| Formula | Case | Method | Remark | Segregation energy relative to a substitutional site in bulk Si (negative = favorable segregation) [eV] |
|---|---|---|---|---|
| As substituting for Si at the Σ5 (210)[001] symmetric tilt grain boundary in diamond-cubic Si | substituting for Si 1.9 Å from the boundary plane, charge 0, one solute atom per 0.99 nm² | r2SCAN | not checked against measurements; a carrier is delocalized, so it depends on the cell's size | 0.00 |